DSH predicts that Sr₂ZrTiO₆ (C2/m, monoclinic) has a computed E_gap of 5.37 eV.
r2SCAN gives a two-dimensional structure of CuCl₂ (copper(II) chloride) (uniaxial strain of +2.4% in the sheet plane, transverse to the shortest primitive vector, no Poisson relaxation) an electron affinity of 6.29 eV.